DFT results

hexagonal Ba3InN3 (space group P63/m, hexagonal) was studied in r2SCAN (remark: without LO-TO splitting), where its highest Γ-point phonon frequency equals 519 cm^-1.